Simulation summary

formula, space group, case, method, remark, result, lab value
tetragonal rutile SnO₂, -, under uniaxial strain of +2% in the [001] direction, DFT (LDA), -, calculated band gap 0.47 eV, unstrained SnO2 (P42/mnm): band gap = 3.5 eV (approximate)
SnBiSbTe₄, #160, -, DFT (LDA), -, lowest optical phonon at the zone centre (negative if imaginary) 35.84 cm⁻¹, -
moissanite-6H (SiC), -, -, HSE06@PBE, -, calculated band gap 2.93 eV, "band gap = 3.0 eV (6H, 300 K)"
CdSnO₂, #99, at the lattice parameters of PbSnO₂, rev-vdW-DF2, -, mean distance to the nearest neighbour 2.214 Å; mean distance from the Cd site to its 4 nearest neighbours 2.229 Å, -
Cr₂WMoN₄, #8, -1.2% isotropic strain within the (100) plane, RPBE, -, density of states within about 0.2 eV of the Fermi level 0.645 states/eV per atom, -
WMoO6, P21, -, r2SCAN+rVV10, doubtful, electron effective mass 0.49 m_e, -
Fe2Co5, I4/mmm, "-1.5% biaxial strain in the (001) plane, other dimensions held", DFT (r2SCAN), -, magnetic moment 2.05 μB/atom, -
ordered HgSe₀.₅Te₀.₅, #160, -, Stillinger-Weber (force field), -, shear modulus (Hill average) 16.06 GPa; Young's modulus (Hill average) 43.19 GPa; elastic constant C11 69.68 GPa; elastic constant C12 35.92 GPa; elastic constant C13 33.34 GPa; elastic constant C33 72.72 GPa, -
LiCuS₂, #58, -4.5% isotropic strain within the (010) plane, DFT (PBEsol), -, volume 15.3 Å³/atom, -
TaO₂Br, #131, external pressure of 4.5 GPa, HSE06@PBE, -, calculated band gap 1.38 eV, -
PdAs, #36, -, DFT (r2SCAN), doubtful: it includes the strain energy of another functional's geometry, formation energy -0.32 eV/atom, -
GeW₂, #139, -, PET-OMAD-S (machine-learned potential), -, bulk modulus 253 GPa, -
ordered Mg₀.₅Cd₀.₅Cl₂, -, freestanding sheet, PET-OMAD-S+D3(BJ) (machine-learned potential), -, lowest optical phonon at the zone centre (negative if imaginary) 68.22 cm⁻¹, -
BaMgS2, R-3m, -, DFT (PBE), -, volume 25.0 Å³/atom, -
PtPdSi, #189, -, SevenNet-l3i5 (machine-learned potential), -, volume 14.7 Å³/atom, -
Ge3Si, P3m1, -, hybrid DFT (HSE06), -, calculated smallest direct gap 0.666 eV, -